DFT results

- one Cu atom coadsorbed with 0.25 monolayer of S on Ru(0001): transition-state theory on PBEsol with r²SCAN+rVV10's prefactor (remark: not checked against measurements; the added element's arrangement is assumed) k_hop per path along the easiest direction (T = 25 °C) 2.3e+08 s⁻¹, k_hop per path along the easiest direction (T = 100 °C) 1.3e+09 s⁻¹, k_hop per path along the easiest direction (T = 250 °C) 9.3e+09 s⁻¹, k_hop per path along the easiest direction (T = 400 °C) 2.8e+10 s⁻¹
- single Ru adatom on one pseudomorphic layer of Mo grown on Ta(110): transition-state theory on r²SCAN+rVV10 (remark: not checked against measurements; the added element's arrangement is assumed) k_hop per path along the easiest direction (T = 25 °C) 0.17 s⁻¹, k_hop per path along the easiest direction (T = 100 °C) 77 s⁻¹, k_hop per path along the easiest direction (T = 250 °C) 80000 s⁻¹, k_hop per path along the easiest direction (T = 400 °C) 3.8e+06 s⁻¹
- single Co adatom on the Mo_0.75Sn_0.25 top layer of Mo(110): transition-state theory on PBEsol with r²SCAN+rVV10's prefactor (remark: not checked against measurements; the added element's arrangement is assumed) k_hop per path along the easiest direction (T = 25 °C) 7.8e-07 s⁻¹, k_hop per path along the easiest direction (T = 100 °C) 0.0042 s⁻¹, k_hop per path along the easiest direction (T = 250 °C) 76 s⁻¹, k_hop per path along the easiest direction (T = 400 °C) 17000 s⁻¹
- a single Ru adatom on W(110) with Si in a quarter of its top layer: transition-state theory on RPBE with r²SCAN+rVV10's prefactor (remark: not checked against measurements; the added element's arrangement is assumed) k_hop per path along the easiest direction (T = 25 °C) 2e-05 s⁻¹, k_hop per path along the easiest direction (T = 100 °C) 0.058 s⁻¹, k_hop per path along the easiest direction (T = 250 °C) 500 s⁻¹, k_hop per path along the easiest direction (T = 400 °C) 77000 s⁻¹
- copper adatom on niobium (110): transition-state theory on RPBE with r²SCAN+rVV10's prefactor (remark: the same calculation in r2SCAN+rVV10 missed its lab check on barriers) k_hop per path along the easiest direction (T = 25 °C) 1.2e+08 s⁻¹, k_hop per path along the easiest direction (T = 100 °C) 7.6e+08 s⁻¹, k_hop per path along the easiest direction (T = 250 °C) 6.2e+09 s⁻¹, k_hop per path along the easiest direction (T = 400 °C) 2e+10 s⁻¹
- single W adatom on the Cu_0.75Al_0.25 top layer of Cu(100): transition-state theory on RPBE with r²SCAN+rVV10's prefactor (remark: not checked against measurements; the adatom is metastable, as it's lower once it enters or rearranges the surface; functionals disagree on its spin; the added element's arrangement is assumed) k_hop per path along the easiest direction (T = 25 °C) 4.0 s⁻¹, k_hop per path along the easiest direction (T = 100 °C) 950 s⁻¹, k_hop per path along the easiest direction (T = 250 °C) 480000 s⁻¹, k_hop per path along the easiest direction (T = 400 °C) 1.5e+07 s⁻¹
- a single F adatom on Ag(111): transition-state theory on PBEsol with r²SCAN+rVV10's prefactor (remark: the same calculation in r2SCAN+rVV10 missed its lab check on barriers) k_hop per path along the easiest direction (T = 25 °C) 4.1e+10 s⁻¹, k_hop per path along the easiest direction (T = 100 °C) 1e+11 s⁻¹
- isolated platinum atom adsorbed on the graphene basal plane: transition-state theory on r²SCAN+rVV10 (remark: this method missed its lab check on barriers) k_hop per path along the easiest direction (T = 25 °C) 2.2e+09 s⁻¹, k_hop per path along the easiest direction (T = 100 °C) 8.5e+09 s⁻¹, k_hop per path along the easiest direction (T = 250 °C) 4.1e+10 s⁻¹, k_hop per path along the easiest direction (T = 400 °C) 9.7e+10 s⁻¹